First-principles data

r²SCAN run on niobium monocarbide (Fm-3m), scandium diffusion by exchange with a vacancy, substitutional on the Nb site, paired with V_Nb finished: Bader charge on Sc at the saddle point = 1.72 e, magnetic moment of Sc at the transition state = 0 μ_B, relaxation volume at the saddle point = 6.6 Å³, shortest Sc–C separation in the transition-state geometry = 2.24 angstrom
r2SCAN+rVV10 run on β-Si3N4(0001) with 6.0 NH2 and 6.0 NH per nm², reaction N-GaEt2* + NH3 + NH3 → N-GaEt(NH2)* + C2H6 + NH3 (co-reactant's ligand exchange; following N-H* + GaEt3 → N-GaEt2* + C2H6; the grafted Ga is bonded to one N and one NH2 of the surface), 1.50 nm² cell (remark: not checked against measurements) finished: energy of co-adsorbing both molecules before reaction, negative if bound = -0.83 eV, E(separated products) − E(separated reactants) at the best site found = -0.81 eV, reaction energy from isolated reactants to adsorbed products (before desorption) = -0.83 eV
HSE run on silicon, gold–selenium complex (Au_Si–Se_Si), charge +2, spin 1/2, about Cs symmetry, nucleus: Au with 3 Si at 2.41 to 2.43 Å and 1 Se at 2.71 Å, part of the defect, 2.41 Å from the atom with the most spin (remark: transition-metal guests' couplings missed their lab check) finished: ¹⁹⁷Au isotropic hyperfine coupling constant = -46.3 MHz, b(¹⁹⁷Au) (A_∥ = A_iso + 2b) = 19.3 MHz
harmonic transition-state theory on r2SCAN+rVV10//rev-vdW-DF2 run on RuF5* → RuF4* + F* over RuSi(110) in the CsCl structure type, Ru/Si-terminated, carrying 3.1 N(CH3)2/nm², A = 0.97 nm² (remark: the same calculation in rev-vdW-DF2 missed its lab check on clean surfaces' barriers; the saddle has no imaginary mode on a rigid slab; may be too fast, as any rise to the separated fragments isn't counted) finished: log10 γ (reaction probability per gas-phase collision with the surface, no blocking by the layer, 300 °C) = 0.0
DD-r2SCAN run on monoclinic gallium(III) oxide, germanium–zinc complex (Ge_Ga–Zn_Ga), ground-state configuration in each charge state (remark: the pair may not be bound; not checked against measurements) finished: (+/2+) charge transition level above the VBM = 1.05 eV, dε(+2/+1)/dP, referenced to the VBM = -9 meV/GPa, shift per unit pressure of the (+2/+1) trap depth measured from the conduction band edge, E_C − E_T = 54 meV/GPa
ωB97X-D3(BJ) run on the transition state of the gas-phase protolysis W(CH3)5Cl + HCl → W(CH3)4Cl2 + CH4, singlet path finished: r(W–C) for the bond being broken = 2.30 angstrom, order of the breaking tungsten-carbon bond from Mayer analysis = 0.83, r(H–Cl) for the bond being broken = 1.40 angstrom, order of the breaking hydrogen-chlorine bond from Mayer analysis = 0.67, incipient W–Cl bond distance = 2.80 angstrom, forming-bond W-Cl Mayer BO = 0.44
r²SCAN run on Pd at the Σ7(111) twist GB in fcc Cu, one impurity atom per 1.16 nm² (remark: this method missed its lab check) finished: energy change on moving the solute from a substitutional site in bulk Cu to the most stable segregation site = -0.02 eV
HSE06 on r2SCAN geometries run on In-Ga-Zn oxide (amorphous, 1:1:4 metal atomic ratio), O atom (bonded to 1 Ga and 3 Zn; 3.88 Å from the defect) at interstitial H (charge -1; as a hydroxyl; nearest metals Zn at 2.5 Å, Zn at 2.5 Å, Zn at 2.5 Å, Zn at 2.8 Å and Ga at 3.2 Å) (remark: such values missed their lab check; a learned potential made the glass; it may ionize in a larger cell; metals trap two of the electrons, and in HSE06 such forms are almost never as stable as charge +1) finished: oxygen-17 quadrupolar coupling C_Q = 2.48 MHz
ωB97M-V/SMD//B3LYP-D4 run on the aqueous reaction HOCl + SiH(GeH3)3 → HCl + Si(OH)(GeH3)3, undissociated molecules at 1 mol/L in pure water, no explicit solvent (remark: checked against only a few measurements) finished: reaction Gibbs energy Δ_rG at 25 °C = -312.0 kJ/mol, electronic reaction energy = -317.3 kJ/mol
HSE06 on r2SCAN geometries run on non-crystalline Ga-Zn oxide of metal composition Ga:Zn = 5:1, Zn atom (bonded to 4 O; 3.24 Å from the defect) at interstitial H (charge -1; as a hydroxyl; nearest metals Ga at 2.5 Å, Ga at 2.8 Å, Ga at 2.8 Å, Ga at 2.8 Å and Zn at 3.2 Å) (remark: such values missed their lab check; a learned potential made the glass; metals trap two of the electrons) finished: C_Q(⁶⁷Zn) = 25.3 MHz
r²SCAN run on In-Ga-Zn oxide (amorphous, 3:2:1 metal atomic ratio), O atom (bonded to 2 In and 2 Zn; 3.81 Å from the defect) at an O vacancy holding one H (charge +1; as H on metal; the missing O was bonded to 2 In, 1 Ga and 1 Zn; nearest metals In at 2.0 Å, In at 2.1 Å, Ga at 2.7 Å, Zn at 2.9 Å and Zn at 3.0 Å) (remark: such values missed their lab check; a learned potential made the glass) finished: oxygen-17 quadrupolar coupling C_Q = 2.27 MHz, EFG asymmetry parameter η = 0.09
HSE06-D3(BJ)//r2SCAN+rVV10 run on bare α-Al2O3(0001), ligand transfer O* + Hacnac → O-H* + acnac* (acnac = 4-iminopent-2-en-2-olate), which hands acnac to a top Al atom (originally bonded to 3 O), 1.37 nm² cell (remark: not checked against measurements) finished: adsorption energy E_ads prior to reaction, with negative values for exothermic adsorption = -2.68 eV, energy of reaction, separated reactants to product = -2.96 eV, ΔE_rxn (reactants at infinite separation → product, lowest-energy surface found) = -3.21 eV
r2SCAN+rVV10//rev-vdW-DF2 run on Rh(EtCp)(cod) adsorbed on Rh(211) precovered with 11.2 H per nm², 1.78 nm² cell, cod: 1,5-cyclooctadiene (remark: the same calculation in rev-vdW-DF2 missed its lab check on clean surfaces; an adsorbate's ring lies on the surface, and has nearly left its metal; the slab's lower magnetic state isn't used) finished: binding energy to the surface (negative if bound) = -3.01 eV
RPBE//rev-vdW-DF2 run on Si3H8* → SiH3SiHSiH3* + H* on the Ni-terminated (100) surface of δ-Ni2Si (b < a < c setting) with 2.9 CH2CHCH2/nm² preadsorbed, A = 1.05 nm² (remark: the layer rearranges into a higher form than its reference, and a lower one may exist; an adsorbate has partly split; an adsorbed state may be short-lived) finished: reverse activation energy relative to the separately adsorbed products = 0.34 eV
PBEsol ΔSCF on r2SCAN+rVV10 geometries run on OH/H-terminated AlN(10-10) (one OH on each top-layer Al, one H on each top-layer N), N atom (bonded to 2 C and Hf; one of 4 alike) of intact adsorbed Hf(NMe2)4, surface coverage 1.08 nm⁻² (remark: its lab check passed, but had no case like this; the surface is metastable, as it has a lower form; at best metastable, as a reacted form is lower) finished: N 1s core ionization energy (relative to the vacuum level of the surface with no adsorbate, calibrated using one experimental peak) = 402.02 eV, ΔBE(N 1s) vs. the substrate peak = 0.15 eV
HSE run on substitutional nitrogen (N_O) near the interface in an amorphous HfO2-on-InGaZn4O7 stack, both layers amorphous, 4.0 Å deep in the a-InGaZn4O7 layer measured from interface 2, bonded to 1 Ga and 2 Zn (remark: one site in one model) finished: net spin polarization N↑ − N↓ in charge state 0 = 1 μ_B, shortest bond length of the N atom, to Ga, charge state 0 = 1.860 angstrom, Q(N) from IAO analysis, charge state 0 = -1.05 e, Hirshfeld spin on the main spin-bearing atom, N, q = 0 = 0.78 μ_B
r²SCAN run on amorphous InGaZnO4, H atom (neighbours In at 1.84 Å (which has 4 O), In at 1.96 Å (5 O); nearest O at 2.62 and 2.68 Å) at an O vacancy holding two H (charge 0; as one H on metal and a hydroxyl; the missing O was bonded to 3 In; nearest metals In at 2.0 Å, In at 2.2 Å, In at 2.3 Å, Zn at 3.0 Å and In at 3.2 Å) (remark: such values missed their lab check, which had only other elements; a learned potential made the glass; includes a lasting rearrangement of the glass) finished: quadrupolar coupling C_Q(²H) = 0.060 MHz, EFG asymmetry parameter η = 0.17
harmonic transition-state theory on RPBE//rev-vdW-DF2 run on reaction HCl* → Cl* + H* on Al/Co-terminated CoAl(110) precovered with 7.7 Cl per nm², A = 0.91 nm² (remark: the saddle is mainly another motion than the bond's breaking) finished: log10 of the reverse reaction rate per site in s⁻¹ at unit coverages and 300 °C = 2.8
HSE run on monoclinic HfO2 (P21/c), W on Hf's site next to Y on Hf's site, charge -1, spin 1, about C1 symmetry, nucleus: O with 2 Hf at 2.04 to 2.10 Å and 1 W at 2.07 Å, 2.07 Å from the atom with the most spin finished: principal component of A(¹⁷O) with the smallest absolute value = 2.90 MHz, intermediate-magnitude principal value of the ¹⁷O hyperfine tensor = -3.18 MHz, ¹⁷O principal hyperfine coupling constant (largest in magnitude) = 7.57 MHz, core spin-polarisation contribution to A_iso(¹⁷O) = 2.22 MHz
r²SCAN run on hexagonal germania, migration of the titanium interstitial, path: the lowest for long-range travel, charge +2 (remark: a doubtful electronic state; not checked against measurements) finished: E_m(ΔV/V_0 = -1.5%, hydrostatic strain) = 2.249 eV, E_m(ΔV/V_0 = +1.5%, hydrostatic strain) = 2.350 eV, migration energy at +2% biaxial strain in the (001) plane = 2.455 eV, diffusion barrier for the most favourable orientation under uniaxial [100] loading, strain -1% = 2.280 eV, diffusion barrier for the most favourable orientation under uniaxial [100] loading, strain +1% = 2.332 eV
r²SCAN run on baddeleyite (zirconium dioxide), niobium–yttrium complex (Nb_Zr–Y_Zr), in the q = 0 charge state finished: Bader charge of one O atom 0.6 Å from the defect center = -1.22 e, q_Bader(O) averaged over 2 atoms 2.4 Å from the defect center = -1.31 e, Bader charge of one O atom 2.5 Å from the defect center = -1.31 e, Bader charge of one Zr atom 2.8 Å from the defect center = 2.66 e, Bader charge of one O atom 2.8 Å from the defect center = -1.23 e, Bader charge of one O atom 2.9 Å from the defect center = -1.34 e
HSE06 (partly with r2SCAN force constants) + T-matrix and Boltzmann transport run on C (Fd-3m), Ni on C's site, charge +2, no free-carrier scattering (remark: the same calculation in r2SCAN missed its lab check on dopants that give free carriers; from a small supercell, whose images affect the defect strongly) finished: threshold defect concentration (10% decrease in lattice thermal conductivity κ_lat, 300 K) = 1.6e+18 cm^-3, threshold defect concentration (50% decrease in lattice thermal conductivity κ_lat, 300 K) = 2.4e+19 cm^-3
LAK on r2SCAN geometries run on non-crystalline In-Zn oxide of metal composition In:Zn = 1:5, H atom (of a hydroxyl; nearest O at 1.011 and 1.63 Å; its O has Zn at 1.95 Å (which has 4 O), Zn at 2.07 Å (4 O), Zn at 2.17 Å (4 O)) at interstitial H (charge +1; as a hydroxyl; nearest metals Zn at 2.3 Å, Zn at 2.4 Å, Zn at 2.8 Å, Zn at 2.8 Å and Zn at 2.8 Å) (remark: such values missed their lab check, which had only other elements; a learned potential made the glass) finished: quadrupolar coupling C_Q(²H) = 0.167 MHz, EFG asymmetry parameter η = 0.10
harmonic transition-state theory on rev-vdW-DF2 run on reaction Al(CH3CH(CH2)CH3)2* + CuI* → Al(CH3CH(CH2)CH3)2I* + Cu* on Al/Cu-terminated η2-CuAl(001) (axes b < c < a) (remark: this method missed its lab check on barriers) finished: log10(k_f/s⁻¹) at 200 °C, per site at unit coverages = 6.8, log10(k_f/s⁻¹) at 300 °C, per site at unit coverages = 7.8, log10(k_f/s⁻¹) at 400 °C, per site at unit coverages = 8.6, log10 of the reverse reaction rate per site in s⁻¹ at unit coverages and 300 °C = 10.9